Computed values

formula  space group  case  method  DOS near E_F (about ±0.2 eV) [states/eV per atom]
Ti2Ge  I4/mmm  (001) surface, 21.4 Å film  r2SCAN  1.034